* hexagonal Ba2NiSeO6 (P63mc, #186): DFT-HSE06 mass density 6.39 g/cm³, decomposition energy ΔE_d (compound minus competing phases) 50 meV atom⁻¹
* Mn4Rh2PdPt (I4/mmm): DFT-r2SCAN heat of formation -0.5 eV/atom
* tetragonal V2OCl4 (P42/mmc, #131): r²SCAN+U+rVV10 largest atomic magnetic moment 1.43 Bohr magnetons, μ_0M 0.00 T, min(E_non-FM) − E_FM -9 meV per magnetic atom
* tetragonal AgAlI4 (I-4, #82): derived from r²SCAN and from the RPA on the volume (on r²SCAN's orbitals) relative shrinkage in the random-phase approximation (RPA) 7.0 %